{"compound": "Sc2Al", "space_group": "P63/mmc", "system": "vacancies created by randomly removing Al atoms, 18% of Al sites, equivalent to 5.9 per 100 total lattice sites", "method": "PBEsol", "remark": "many defects may have changed form on relaxing", "smallest nearest-neighbour separation between aluminum atoms [angstrom]": 3.58, "minimum Al–Sc nearest-neighbor distance [angstrom]": 2.72, "smallest nearest-neighbour separation between scandium atoms [angstrom]": 2.83}